Task: estimate the DFT (r2SCAN) result for Ti4NiAg (P4/mmm, no. 123) ((110) in-plane biaxial strain of +2%).
Answer: lattice constant a 2.966 Å, lattice constant c 10.95 Å, density 6.178 g/cm³, mean distance to the nearest neighbour 2.695 Å, shortest distance from Ti to its first shell of neighbours 2.576 Å and longest distance from Ti to its first shell of neighbours 3.115 Å